## orthorhombic Sr-Ir-Zn compound SrIr2Zn3 (Cmcm)
r2SCAN results
principal EFG component Vzz at the Ir site: -37.8 ×10²¹ V/m²
EFG asymmetry parameter η at the Ir site: 0.30

## orthorhombic SrPtSb2 (strontium platinum antimonide) (Cmcm)
r²SCAN+rVV10 results
principal EFG component Vzz at the Pt site: 6.37 ×10²¹ V/m²
EFG asymmetry parameter η at the Pt site: 0.02

## LiSrAuS2 (P2/c)
r2SCAN results
principal EFG component Vzz at the Au site: -57.0 ×10²¹ V/m²
EFG asymmetry parameter η at the Au site: 0.04
absolute value of eQV_zz/h at the gold nucleus: 755 MHz
highest pure quadrupole resonance frequency of gold: 377 MHz

## rhombohedral FrRb2Au3Sb2 (francium rubidium gold antimonide) (R-3m)
r²SCAN+rVV10 results
principal EFG component Vzz at the Au site: -44.7 ×10²¹ V/m²
EFG asymmetry parameter η at the Au site: 0.12
absolute value of eQV_zz/h at the gold nucleus: 591 MHz
highest pure quadrupole resonance frequency of gold: 296 MHz